First-principles data

- reaction of RhCl(CO)2 with PH3 to form Rh(PH2)(CO)2 and HCl in the gas phase: ωB97X-D3(BJ) length of the newly formed Rh–P bond in the first product 2.27 Å, Mayer's bond order for the new rhodium-phosphorus bond in the first-listed product 0.99, Hirshfeld charge of Rh in the first product 0.16 e, length of the newly formed H–Cl bond in the second product 1.28 Å, Mayer bond order between the newly bonded H and Cl atoms in the second product 0.99